{"compound": "Au2InSn", "space_group": "R3m", "method": "DFT (r2SCAN)", "remark": "doubtful: it includes the strain energy of another functional's geometry", "enthalpy of formation [eV/atom]": -0.13}
{"compound": "ZrW2MoSe8", "space_group": "Pmm2", "method": "DFT (LDA)", "remark": "doubtful: it includes the strain energy of another functional's geometry", "enthalpy of formation [eV/atom]": -0.71}
{"compound": "PdAuSn", "space_group": "I4mm", "method": "OFR2", "remark": "doubtful: it includes the strain energy of another functional's geometry", "enthalpy of formation [eV/atom]": -0.26}
{"compound": "Sr4PbS5", "space_group": "I4/m", "method": "PET-OMat-S (machine-learned potential)", "enthalpy of formation [eV/atom]": -1.84}